Calculated properties

Within hybrid DFT (HSE06), ordered In₀.₈Ga₀.₂P₀.₄Sb₀.₆ (C2, #5) is found to have a calculated bandgap energy of 0.3 eV. Within r²SCAN+rVV10, the (11-20) face of BaLaNO (R3m, #160) (7.5-Å-thick slab) is found to have a valence band maximum below the vacuum level of 2.2 eV. The (101) surface of NiCu2Al3 (P4/mmm) (11.2 Å film) was studied in DFT (PBEsol), where its calculated bandgap energy equals 0.0 eV. Within DFT (PBEsol), a neutral yttrium vacancy (next to 12 Co, 3 Mg and 1 Y) in MgY₃Co₈ (R3m, #160) (36-atom supercell, elemental reference states) is found to have a defect formation energy of 3.0 eV. A neutral Ba vacancy in BaSrSiO4 (P21/m) (28-atom cell) was studied in DFT (r2SCAN), where its total spin moment per cell equals 2 Bohr magnetons and its largest on-site spin moment equals 0.464 Bohr magnetons. Within rVV10, SrI₂ (strontium iodide) (R-3m, #166) is found to have an electron effective mass m* of 0.60 m₀. A germanium-for-bismuth substitution (site 1 of 3) in Bi₃InSe₆ (Cm, #8) (substitution level 1/9) was studied in r²SCAN+D3(BJ), where its unit-cell parameter a equals 7.037 angstrom, its b-axis lattice constant equals 4.069 angstrom, its c-axis lattice parameter equals 19.46 angstrom, its average distance from the impurity site to the 6 nearest atoms equals 2.853 angstrom and its volume change per atom equals -1.483 %. Sr₃LaRuZnO₈ (Amm2, #38) was studied in SevenNet-0 (machine-learned potential), where its average volume per atom equals 14 A^3/atom. Within SOGGA, a film with its surfaces parallel to the (110) planes of La₅AgZn₄ (roughly 8 Å in thickness, outermost Ag sites occupied by Li) is found to have a calculated bandgap energy of 0.0 eV. Within DFT (PBEsol), LaPdIn₄ (P2₁/m, #11) is found to have a density of electronic states g(E) within roughly 0.4 eV on either side of the Fermi level of 0.372 states/eV per atom. Within r²SCAN+D3(BJ)-ATM, USbAsO6 (Cm) is found to have an average volume per atom of 14 A^3/atom. A copper-for-nickel substitution in IrNi₂ (I4/mmm, #139) (substitution level 1/18) was studied in optPBE-vdW, where its density of electronic states g(E) within roughly 0.4 eV on either side of the Fermi level equals 1.744 states/eV per atom. Au6CuAgSn6 (R3) was studied in HSEsol, where its calculated bandgap energy equals 0.0 eV. FeRuZn₆ (Cmcm, #63) was studied in hybrid DFT (HSE06) (remark: not the ground state; doubtful: it includes the strain energy of another functional's geometry), where its energy relative to the composition-weighted average of RuZn₃ and FeZn₃ in their I4/mmm forms equals -51.57 meV per atom. A 2D form of Sc₂Bi₂Sb₂Te₉ (Cm, #8) (layer number N = 1) was studied in HSE06+D3(BJ), where its calculated minimum direct energy gap equals 1.556 eV. As substituting for S (next to 3 Re) in TaRe3S4Te4 (R3m) (1 in 16) was studied in DFT (PBEsol), where its density of electronic states g(E) within roughly 0.4 eV on either side of the Fermi level equals 0.443 states/eV per atom.